Compound	Symmetry	System	Functional	Remark	Result
hydroxylated α-Al2O3(0001), with 15.3 bridging OH per nm²	-	reaction O-Ta(NtBu)(NEt2)2* + H2O → O-Ta(NtBu)(NEt2)(OH)* + HNEt2 (co-reactant's ligand exchange; following O-H* + Ta(NtBu)(NEt2)3 → O-Ta(NtBu)(NEt2)2* + HNEt2; the grafted Ta is bonded to one O and two OH of the surface), 1.37 nm² cell	rev-vdW-DF2//r²SCAN+rVV10	r2SCAN+rVV10 missed its lab check on barriers; a higher saddle may lie on the way; a lower path may exist	activation barrier (from the adsorbed state) 1.32 eV; transition-state energy (relative to the separated reactants) 0.60 eV; reverse barrier (from the adsorbed products) 0.65 eV
low-density a-InGaZnO4 (ρ = 5.24 g/cm³)	-	O atom (neighbours Ga at 1.95 Å (which has 5 O), In at 2.07 Å (5 O), In at 2.07 Å (6 O)), defect-free, quenched sample 6, 1 eV broadening, energy scale calibrated to ZnO's measured peak	r²SCAN with half a core hole	not checked against measurements; a learned potential made the glass	peak cross-section of the O K-edge absorption (1st of 4 peaks) 0.90 Mb; peak cross-section of the O K-edge absorption (2nd of 4 peaks) 0.82 Mb; peak cross-section of the O K-edge absorption (3rd of 4 peaks) 0.77 Mb; peak cross-section of the O K-edge absorption (4th of 4 peaks) 0.83 Mb
ZrO2(-111) (monoclinic, clean surface)	-	surface O atom (bonded to 2 Zr, and to S of the adsorbate; 0.2 Å above the adsorbate-free surface's top heavy atom) beside reacted SOCl2 (split into ClOS (on O and Zr) and Cl (on Zr)), coverage 0.75 per nm²	r²SCAN+rVV10	other products may be lower	shortest bond length O-Zr 2.27 Å; longest bond length O-Zr 2.45 Å; bond length O-S (to the adsorbate) 1.52 Å
rocksalt MgO	-	Tc at the Mg position (Tc_Mg), charge 0, spin 1/2, about D4h symmetry, nucleus: O with 5 Mg at 2.07 to 2.12 Å and 1 Tc at 2.15 Å, 2.15 Å from the atom with the most spin, mean of 4 alike	r²SCAN on HSE06 geometries	-	quadrupole coupling eQVzz/h of ¹⁷O -2.21 MHz; net spin on the atom (in its Voronoi cell) 0.043 electrons
gaseous PtH(cod)	-	name: (1,5-cyclooctadiene)hydridoplatinum	ωB97M-V//ωB97X-D3(BJ)	not checked against measurements	adiabatic ionization energy 6.09 eV
reaction Ru(C2H5)Cp(CO)2(g) + 71/12 O3(g) → Ru(s) + 9 CO2(g) + 13/4 H2(g) + 7/4 H2O(g)	-	-	RPBE//rev-vdW-DF2	this method missed its lab check, putting depositions too far uphill	electronic reaction energy -44.60 eV; reaction free energy with each gas at 1 bar (200 °C) -49.09 eV; reaction free energy with each gas at 1 bar (300 °C) -49.97 eV; reaction free energy with each gas at 1 bar (400 °C) -50.84 eV
SiO2	P41212, no. 92	α-cristobalite structure, in tension along [110], other stresses relaxed	DFT-r2SCAN	the structure may change to another form before the highest stress; past the first instability in r2SCAN	true tensile stress (at 22.5% tensile strain) 20.2 GPa; true tensile stress (at 25% tensile strain) 24.0 GPa; true tensile stress (at 27.5% tensile strain) 28.1 GPa; true tensile stress (at 30% tensile strain) 32.2 GPa; true tensile stress (at 32.5% tensile strain) 36.5 GPa; true tensile stress (at 35% tensile strain) 40.8 GPa
cadmoselite (CdSe)	-	Mn in an interstitial position (Mn_i), with the pure elements as reservoirs	rev-vdW-DF2 with HSE06 band edges	a lower state may be missing; not checked against measurements	formation energy with Fermi level in mid gap 0.73 eV; most stable charge with Fermi level in mid gap 2 e
reactant complex of the gas-phase ligand exchange Ni(EtCp)2 + AlCl3 → Ni(EtCp)Cl + Al(EtCp)Cl2	-	triplet	PBE0-D3(BJ)//ωB97X-D3(BJ)	not checked against measurements	enthalpy at 298 K relative to the separated reactants -93.8 kJ/mol
a single F adatom on Pd(100)	-	-	r²SCAN+rVV10	not checked against measurements; the slab's magnetism may be an artefact	adsorption energy from the free atom (negative if bound) -3.560 eV
an O vacancy with 2 N in place of 2 O beside it near the interface of amorphous HfO2 on amorphous In3GaZn2O8	-	0.1 Å into the amorphous HfO2 from interface 1	HISS	one site in one model; a lower state of another sort isn't counted; a lower structure may be missing; involves a charge at which two N have bonded as N2 or its anion; the defect moves or rebonds away from this site; not checked against measurements	passivation reaction energy (negative if exothermic) exchanging atoms with N2 molecules and O2 molecules (Fermi level at mid-gap of amorphous In3GaZn2O8) 6.44 eV
vitreous SnO2	-	one Kr atom	r²SCAN+rVV10	not checked against measurements; a learned potential made the glass	solution energy at the lowest site (from the free gas, negative if bound, median over 5 cells) 2.33 eV; solution energy at the lowest site with zero-point energy (from the free gas, negative if bound, median over 5 cells) 2.35 eV
F⁻ attack on a SiH2(OH)-GeH3 cluster representing SiGe with Si–Ge bond rupture in aqueous medium	-	3 further explicit waters, etchant at 1 mol/L, associative path	ωB97M-V/SMD//B3LYP-D4	this method missed its lab check; the change with temperature is unreliable; rough, as its top isn't a saddle; ωB97M-V's barriers for Ge and SiGe are far above those from measured etch rates	Gibbs energy barrier at 80 °C (largest rise from the reactants or any minimum reached first) 42.2 kJ/mol; log10 of the Eyring rate per bond in s⁻¹ (80 °C, 1 mol/L of etchant) 6.6
H* on Si-terminated CoSi2(111) pre-covered with 10.8 H nm⁻²	-	1.12 nm² cell	r²SCAN+rVV10//rev-vdW-DF2	the same calculation in rev-vdW-DF2 missed its lab check on clean surfaces	formation energy (against H2(g)) -0.33 eV; change in adsorption energy from the clean surface (positive if weaker) 0.17 eV
Zn,W co-doped antipolar orthorhombic Pbca ZrO2 with 6.25% Zn and 6.25% W on the cation sites	-	stress-free, one quasi-random Zr28Zn2W2O64 cell	HSE06 on r²SCAN+rVV10 geometries	not checked against measurements	energy relative to the polar Pca21 phase 2.4 meV per formula unit
bare InP(110)	-	Hf atom (bonded to 3 N and 5 C) of intact adsorbed HfCp(NMe2)3, coverage 0.68 per nm²	HSE06 ΔSCF on r²SCAN+rVV10 geometries	its lab check passed, but had no case like this; its calibration, in a metal, may not carry over; less sure for a transition metal in a compound	core-level Hf 4f7/2 binding energy (from the vacuum level of the adsorbate-free surface, calibrated to one measured line) 21.03 eV
ZnO (zinc monoxide)	-	Tc substitutional on Zn, charge +2, spin 1/2, about Cs symmetry, nucleus: Zn with 4 O at 1.92 to 2.10 Å, 3.04 Å from the atom with the most spin, mean of 2 alike	DFT-HSE06	the ground state is unsure; the isotropic part lacks core polarization	isotropic ⁶⁷Zn hyperfine coupling a 3.79 MHz; axial ⁶⁷Zn hyperfine coupling b (A∥ = a + 2b) 0.25 MHz
non-crystalline In–Ga–Zn oxide with [In]:[Ga]:[Zn] = 1:4:1	-	O atom (bonded to 2 Ga and 1 Zn; 3.97 Å from the defect) at an O vacancy (charge 0; the missing O was bonded to 3 Ga; nearest metals Ga at 1.4 Å, Ga at 1.7 Å, Ga at 2.4 Å, Ga at 3.5 Å and In at 3.6 Å)	LAK on r²SCAN geometries	such values missed their lab check; a learned potential made the glass	quadrupole coupling C_Q of ¹⁷O 5.22 MHz
amorphous Ga-Zn oxide (Ga:Zn = 1:5)	-	O atom (neighbours Ga at 1.84 Å (which has 4 O), Zn at 1.90 Å (4 O), Zn at 1.96 Å (4 O); 3.99 Å from the defect) at an O vacancy holding two H (charge 0; as two H on metals; the missing O was bonded to 4 Zn; nearest metals Zn at 1.6 Å, Zn at 2.1 Å, Zn at 2.1 Å, Zn at 2.7 Å and Zn at 3.5 Å)	HSE06 ΔSCF on r²SCAN geometries	not checked against measurements; a learned potential made the glass; includes a lasting rearrangement of the glass	core-level O 1s binding-energy shift (relative to its element's mean in the defect-free film) 0.11 eV
2H-AlN	-	O at the N position neighboring O at the N position (O_N–O_N), charge -1, spin 1/2, about C1 symmetry, nucleus: Al with 4 N at 1.87 to 1.90 Å, 3.2 Å from the atom with the most spin	DFT-HSE06	this charge is never the stable one; the isotropic part lacks core polarization	principal ²⁷Al hyperfine value (smallest in size) 26.7 MHz; principal ²⁷Al hyperfine value (middle in size) 26.9 MHz; principal ²⁷Al hyperfine value (largest in size) 31.2 MHz
ZnTe	F-43m, no. 216	in shear on (111) along [-1-12], other stresses relaxed	DFT-r2SCAN	-	stiffness of the softest long-wavelength acoustic wave (at 31.5% shear strain) -0.2 GPa
F on N's site with added H near the interface of Si3N4 on the polar faces of GaN	-	3.2 Å into the GaN from interface 1, the Ga face, (0001), of GaN against Si3N4	DFT-HSE06	one site in one model; not checked against measurements	binding energy (positive if bound) relative to a free H atom (charge +1 before and after) 2.64 eV; binding energy (positive if bound) relative to a free H atom (Fermi level at mid-gap of GaN) 1.58 eV; binding energy (positive if bound) relative to a free H atom (Fermi level at the CBM of GaN) 1.81 eV
SiO2 on 4H-SiC(11-20)	-	O atom (bonded to 1 C at 1.47 Å and 1 Si at 1.65 Å with an angle of 111°; 2.1 Å from the defect's centre; 0.5 Å into the amorphous SiO2 from the interface) at an O vacancy (charge +2; 0.6 Å into the amorphous SiO2 from the interface) in a stack	HSE06 ΔSCF	atoms' shifts narrowly missed their lab check; one small model of the interface	core-level O 1s binding-energy shift (relative to the mean line inside the amorphous SiO2 without the defect) 1.21 eV
MoO2(acac)2 adsorbed on Mo(321) precovered with 5.4 Al per nm²	-	1.67 nm² cell, acac: acetylacetonate	rev-vdW-DF2	-	shortest bond from adsorbate O to surface Al 1.80 Å; C-H bond length within the adsorbate 1.17 Å; longest C-C bond length within the adsorbate 1.50 Å; longest Mo-O bond length within the adsorbate 2.15 Å; longest C-O bond length within the adsorbate 1.41 Å